DFT results

crystal & symmetry & system & method & defect formation energy [eV] \\
\hline
trigonal SrH$_{2}$S$_{2}$ & P$\bar{3}$m1 & $\mathrm{V_{Sr}}^{0}$ center, 45-atom cell, μ$_{i}$ = μ$_{i}$(pure element) & r²SCAN+rVV10 & 8.57 \\
orthorhombic Y$_{2}$ZnAl & Amm2 & $\mathrm{V_{Zn}}^{0}$ center, 24-atom cell, μ$_{i}$ = μ$_{i}$(pure element) & PET-MAD-S 1.6 (machine-learned potential) & 1.58 \\